* Cd2HgS2Se in P3m1, neutral Cd-site vacancy (next to 1 S and 3 Se), 24-atom cell: PBEsol (remark: doubtful: the moment doesn't fit the electron count, so bands are partly filled on this k-mesh) cell spin magnetic moment 0.672 Bohr magnetons, largest local magnetic moment (spin contribution) 0.075 Bohr magnetons